Simulation summary

We ran PET-MAD-S 1.6 (machine-learned potential) on monoclinic ordered Si0.5Ge0.125Sn0.375 in Cm, #8 (uniaxial strain ε = +1% along [100]) and found that its E_strain is 0.793 meV atom⁻¹ and its longitudinal stress in uniaxial tension (+) or compression (−) is 0.963 GPa.